According to DFT (PBEsol), Nb₃Ti₄ (I4/mmm) (remark: without LO-TO splitting) has a highest-frequency Γ mode without LO–TO splitting of 237 cm-1.